Computed values

rev-vdW-DF2 run on Zn(C2H5)2 adsorbed on Mo(110) with an O precoverage of 10.7 nm⁻², surface cell area 1.12 nm² (remark: an adsorbed state may be short-lived; the layer has a lower arrangement that the search missed) finished: shortest adsorbate-to-substrate Zn–Mo bond distance = 2.75 angstrom, shortest adsorbate-to-substrate C–Mo bond distance = 2.41 angstrom, shortest adsorbate-to-substrate H–Mo bond distance = 2.06 angstrom, r_max(Zn–C), adsorbate-internal bonds = 2.13 angstrom, C–C bond length in the adsorbate = 1.52 angstrom, C–H bond length in the adsorbate = 1.15 angstrom